Calculated properties

RPBE-D3//r²SCAN+rVV10 gives Hf(NEt2)4 adsorbed on amorphous SiO2 with 4.1 Si-CH3 per nm² (adsorbed without dissociation, 0.34/nm²) (remark: not checked against measurements; one small patch, and a learned potential made the glass) a ΔE_ads (negative means binding) of -0.85 eV.
ωB97M-V//r²SCAN+rVV10 predicts that EtCOOH adsorbed on fluorinated α-Al2O3(0001), with 15.3 bridging F per nm² (coverage 0.73 per nm², intact) (remark: not checked against measurements) has a ΔE_ads (negative means binding) of -0.38 eV.
r²SCAN+rVV10 gives HNMe2 adsorbed on hydroxylated hexagonal La2O3(0001), with 10.0 OH per nm² (adsorbed without dissociation, 0.83/nm²) (remark: not checked against measurements; one of several forms of this termination; the surface is metastable, as it has a lower form; a bond of the surface opens) a ΔE_ads (negative means binding) of -0.85 eV.
r²SCAN+rVV10 predicts that pyridine adsorbed on hydroxylated wurtzite ZnO(0001), with 5.6 bridging OH per nm² (adsorbed without dissociation, 0.92/nm²) (remark: not checked against measurements; the slab has an unscreened polarization field; a bond of the surface opens) has a ΔE_ads (negative means binding) of -0.87 eV.